Compound, Symmetry, Case, Functional, Workfunction [eV]
tetragonal lanthanum hafnium arsenide La4HfAs5(110), "I4, tetragonal", 13.3-Å-thick slab, r²SCAN, 2.6
Ag3Cu2Al3, R3m, "(11-20) surface, 4.2 Å film", HSE, 4.3
Co2Ni, I4/mmm, "(100) surface, 3.7 Å film", GGA-PBEsol, 4.5
Bi2InSbTe6, -, "(010) film, about 10 Å thick (on the ordered crystal's own axes), with Ga for the outermost Sb", LDA, 4.4
orthorhombic Mg-Zr-Co compound MgZrCo(001), "Cmcm, orthorhombic", 11.9-Å-thick slab, r2SCAN+rVV10, 3.8
monoclinic rhodium diantimonide (RhSb2), "P21/c, monoclinic", "(001) face, 9.0-Å-thick slab", vdW-DF3-opt2, 4.8
MgYNi2Si2, P-3m1, "(10-10) surface, 17.4 Å film", SCAN+rVV10, 4.8
Ru2Co2NiAl5, -, "(11-20) film, about 8 Å thick (on the ordered crystal's own axes), with Ga for the outermost Al", HSE, 4.7